Calculated properties

compound; symmetry; case; method; typical distance from Cu to the nearest Cu [Å]; typical distance from Cu to the nearest Al [Å]; typical distance from Al to the nearest Al [Å]
cubic Al; Fm-3m, #225; randomly distributed substitutional Cu on Al sites, 12.0 per 100 lattice sites; DFT-PBEsol; 2.86; 2.69; 2.75